r2SCAN+rVV10 run on amorphous SiO2 with a surface OH density of 4.1 nm⁻², band of the antisymmetric C-H stretch of CH3 bonded to Si (4 modes per cell) at the reacting site after the step O-H* + SiMe3(NC4H8) → O-SiMe2(NC4H8)* + CH4, in-plane cell area of 1.5 nm² (remark: not checked against measurements; one small patch, and a learned potential made the glass; the product may have lower forms) finished: IR intensity per cell from the dynamic dipole normal to the surface = 8.5 km/mol